Al$_{4}$Au$_{3}$Ba$_{2}$Si [P$\bar{4}$m2] | r²SCAN | CIELAB lightness L*: 80 | a* (CIELAB colour): -1 | color parameter b*: 5 | chroma in the CIE L*a*b* colour space: 5
C$_{8}$H$_{8}$EuNO$_{9}$ [P$\bar{1}$] | r2SCAN+rVV10 shifted to the HSE06 gap | calculated onset energy in excess of the band gap E$_{g}$: 0.00 eV | direct-transition absorption onset at α = 10 × 10⁴ cm⁻¹: 5.86 eV | direct contribution to the absorption coefficient at 589 nm: 0.00 per μm | ideal solar cell efficiency for a 0.5 μm thick absorber with direct absorption only: 8.4 %
Ra(OH)Cl·2H$_{2}$O [P4/nmm] | r2SCAN+rVV10 | splitting of the top two valence bands: 0.00 eV
Ba$_{2}$Ga$_{2}$O$_{7}$Si [P2$_{1}$] | r²SCAN | elastic stiffness constant C$_{44}$: 52.2 GPa | elastic stiffness constant C$_{55}$: 38.9 GPa | elastic stiffness constant C$_{66}$: 39.7 GPa | elastic stiffness constant C$_{15}$: 0.0 GPa | elastic stiffness constant C$_{25}$: -2.8 GPa | elastic stiffness constant C$_{35}$: 1.7 GPa